Q: What does HISS give for O-vacancy defect near the interface between GeO₂ and Ge(111) (at a depth of 4.7 Å in amorphous GeO₂ from interface 1, 2-fold coordinated by Ge) (remark: one site in one model; shallow levels aren't counted)?
A: The Fermi-level-independent charge state within the band gap of Ge is 0.00 e.